Crystal  Theory  Result
Pm-3m LaPb₃(111)/Fm-3m Co₂MnSi(111)  r2SCAN+rVV10  work of separation 2.33 J/m2; minimum distance across the interface d_min 2.56 Å; contact potential difference Φ(LaPb₃) − Φ(Co₂MnSi) -0.254 eV
MoTeSe/Mo₀.₇₅W₀.₂₅S₂ heterobilayer  r2SCAN+rVV10 with HSE06 band edges  band offset CBM(MoTeSe) − CBM(Mo₀.₇₅W₀.₂₅S₂) -0.0830 eV